First-principles data

compound, symmetry, system, theory, remark, result
SiH₃N(CH₃)₂ on Si-terminated NiSi₂(111) with a preadsorbed CH₂CHCH₂ density of 5.2 × 10¹⁴ cm⁻², -, in-plane cell area 1.15 nm², rev-vdW-DF2, the surface itself rearranges; the layer has a lower arrangement that the search missed; the search may have missed a lower arrangement of the layer, Bader charge on the adsorbate (net) 0.01 e; work-function difference between the surface with and without the adsorbate -0.02 eV; maximum harmonic vibrational wavenumber of the adsorbate 2999 cm⁻¹
"loss of an H atom from surface-bound Mo((CH₃)₃CN)2(N(CH₃)₂)2, leaving Mo((CH₃)₃CN)2(CH₃NCH₂)(N(CH₃)₂)* and H* on Mo(321) with a 16.2 B/nm² precoverage", -, in-plane cell area 1.67 nm², harmonic transition-state theory on RPBE//rev-vdW-DF2, "an adsorbed state may be short-lived; the barrier may be far too high, as the path may not begin at the reactant's lowest pose; only an estimate, as no saddle converged; may be too fast, as any rise to the separated fragments isn't counted", log10 k_fwd (s⁻¹) at 200 °C -1.3; log10 k_fwd (s⁻¹) at 300 °C 1.3; log10 k_fwd (s⁻¹) at 400 °C 3.1
low quartz (O₂Si), -, "copper-magnesium pair (Cuᵢ–Mg_Si), charge -1, atom: Cu with 4 O at 1.98 to 2.53 Å, part of the defect", r2SCAN, -, QTAIM atomic charge of Cu in the ground state 0.68 e
interstitial B in the coincidence interface between Ta-terminated WC-type TaN(0001) and Si-terminated NiSi₂(111), -, "1 solute per 0.88 nm², 7:12 surface unit cell match, twist angle 10.9°, TaN strain -1% and -1%", PBEsol, "the same calculation in r2SCAN missed its lab check; an idealized interface, with no sites tried inside the TaN; the fracture surfaces are metastable; the conductor would break within itself first; a host atom has crossed to the other face", "change in ideal work of separation per segregant atom, Rice-Wang thermodynamic model, segregant on the TaN fracture surface (negative if embrittling) -0.26 eV"
zircon (O₄SiZr), -, "yttrium substitutional on zirconium, charge +1, spin 1, about C1 symmetry, nucleus: Zr with 8 O at 2.06 to 2.31 Å, 7.08 Å from the atom with the most spin", r2SCAN on HSE06 geometries, the isotropic part lacks core polarization; in a test radical the isotropic part was over 25% off the all-electron value, axial hyperfine parameter b of ⁹¹Zr (defined by A∥ = a + 2b) 0.24 MHz
rutile GeO₂, #136, "chromium substitutional on germanium, charge 0, spin 1, about D2h symmetry, nucleus: Ge with 6 O at 1.86 to 1.91 Å, 2.87 Å from the atom with the most spin, mean of 2 alike", r2SCAN on HSE06 geometries, "the sign means little, as η is near 1", ⁷³Ge NQCC (eQV_zz/h) 16.1 MHz
reaction Si2H6* → 2 SiH3* on Si-terminated CoSi2(111) precovered with 3.4 (EtCp) per nm², -, in-plane cell area 1.49 nm², optB88-vdW//rev-vdW-DF2, the same calculation in rev-vdW-DF2 missed its lab check on clean surfaces' barriers; the layer has a lower arrangement that the search missed; DFT didn't follow the whole path, "energy barrier for the surface reaction from the adsorbed initial state 2.21 eV; Ea,app (from the gas-phase reactant) 1.70 eV"
bilayer of H-WSeTe (Se-W-Te from the bottom) on H-WSeTe (Te-W-Se from the bottom) in AbA BcB stacking, -, "atomic planes listed from the bottom, A/B/C for anions and a/b/c for cations", rev-vdW-DF2, not checked against measurements; sensitive to the choice of valence shells, van der Waals gap (distance between facing atomic planes) 3.102 Å
Si₂Ti, #63, "P bound to the Ti vacancy, Ti vacancy creation plus P insertion beside 8 Si, chemical potentials set by P2 gas and pure titanium", PBEsol on rescaled r2SCAN geometries, not checked against measurements, E_sol (no ZPE) 3.10 eV; solution energy with zero-point vibrational energy (ZPVE) evaluated at the r2SCAN level 3.12 eV
Sr-doped polar orthorhombic Hf₀.₅Zr₀.₅O₂ (Pca2₁) with Sr on 6.25% of cation sites and charge-compensating vacancies on 3.12% of O sites, -, "(111) epitaxial film, biaxial strain of -2%, alloy modelled by one Hf₁₅Zr₁₅Sr₂O₆₂ SQS, spatially uniform switching by oxygen transit through the metal planes, via Pbcm", r2SCAN, the same calculation in r2SCAN+rVV10 missed its lab check; real films switch at far lower fields, "homogeneous-switching coercive field from the path's steepest slope, forward 16.1 MV/cm; ideal coercive field from the steepest point of the switching energy profile, backward 18.4 MV/cm"
4H-CSi, #186, "germanium-fluorine pair (Ge_Si–F_C), 4H polytype, charge +3, on the C site with 4 Si at 1.88 to 1.90 Å and the Si site with 4 C at 1.89 to 1.90 Å, atom: F with 3 Si at 1.86 to 2.29 Å and 1 Ge at 2.36 Å, part of the defect", PBEsol ΔSCF on r2SCAN geometries, "such values missed their lab check, which had only other elements", F 1s BE shift referenced to the fluorine-on-carbon defect with charge +1 0.75 eV
InP, -, "interstitial carbon atom, neutral charge state, spin magnetic moment 2 μB", PBEsol, -, minimum carbon–phosphorus separation r_min 1.69 Å; C–P stretching force constant for the nearest P atom 25.5 eV/Å²; minimum carbon–indium separation r_min 2.18 Å; C–In stretching force constant for the nearest In atom 8.8 eV/Å²; C–In distance to the 2nd nearest In atom 2.21 Å; C–In stretching force constant for the 2nd nearest In atom 7.3 eV/Å²